DFT results

We ran HISS on interstitial Mo (Mo_i) in 4H-SiC (total magnetic moment 1 μB for q = +1 and 0 μB for q = 0) and found that its ΔQ in the one-dimensional configuration coordinate diagram (+1/0) is 1.11 amu^½ Å and its maximum atomic displacement between charge states +1 and 0 is 0.08 Å. We ran DD-r2SCAN on the In–vacancy complex (In_Si–V_Si) in diamond cubic Si (total magnetic moment 2 μB for q = -1 and 1 μB for q = -2) (remark: it has rearranged away from the named sites; the spin is unsure) and found that its ΔQ in the one-dimensional configuration coordinate diagram (-1/-2) is 0.76 amu^½ Å and its maximum atomic displacement between charge states -1 and -2 is 0.03 Å.